Computed values

optB88-vdW gives a Zr substitutional on vanadium (Zr_V) in VCo3 [Pm-3m, #221] (1-in-8 replacement) (remark: doubtful: it includes the strain energy of another functional's geometry) a ΔE_sub of 0.20 eV.

r2SCAN gives the (110) facet of PdNiCu [I4mm, #107] (t_film = 7.5 Å) a surface energy γ of 1.80 J/m2.

HSE06 gives the (11-20) facet of HgGeSe [P3m1, #156] (t_film = 5.9 Å) (remark: doubtful: this k-mesh is coarse for a metal) an electron affinity χ of 3.63 eV.

HSE12s gives the (101) facet of Hf5Fe4Pd [P4/mmm, #123] (t_film = 9.1 Å) (remark: doubtful) an electron work function of 3.96 eV.

r2SCAN gives the (11-20) facet of In5NAs3Sb [R3m, #160] (t_film = 6.3 Å) a surface energy γ of 0.44 J/m2.

MS-B86bl predicts that ordered Sn0.25Ge0.75 [R-3, #148] (remark: doubtful: it includes the strain energy of another functional's geometry) has a formation energy of 0.14 eV per atom.

optB88-vdW gives a neutral As interstitial in InAl3As3Sb [R3m] (32-atom cell) a theoretical highest occupied to lowest unoccupied eigenvalue gap of 0.000 eV.

HSE06 predicts that a Bi substitutional on Sb (Bi_Sb) in MnSb2O6 [P-31m, #162] (with 16.7% bismuth) has a unit-cell edge length a of 5.247 Å, a c lattice constant of 4.683 Å, an average distance from the impurity site to the 6 nearest atoms of 2.083 Å and a ΔV_atom/V_atom of 1.536 %.